- Co2Ni5Al in I4/mmm: r2SCAN magnetic moment 0.76 μB/atom
- Co47Si23BH in Pm: r2SCAN magnetic moment 0.50 μB/atom
- beta-TeO2 in Pbca: r2SCAN+rVV10 magnetic moment 0.00 μB/atom
- BeCo2Fe in Fm-3m: r2SCAN magnetic moment 1.27 μB/atom
- V13S27 in P-1: r2SCAN magnetic moment 0.47 μB/atom
- Mg12SbTe10I in Pmm2: r2SCAN+rVV10 magnetic moment 0.00 μB/atom
- RuSb2 in Pa-3: r2SCAN magnetic moment 0.00 μB/atom
- Hf8N in P-3m1: r2SCAN magnetic moment 0.00 μB/atom
- MgGeTeO6 in P-31c: r2SCAN+rVV10 magnetic moment 0.00 μB/atom
- NbGaO4 in C2/m: r2SCAN magnetic moment 0.00 μB/atom
- Mo4NiGe3 in I4/mcm: r2SCAN magnetic moment 0.00 μB/atom
- NaGeSiN3 in Cc: r2SCAN+rVV10 magnetic moment 0.00 μB/atom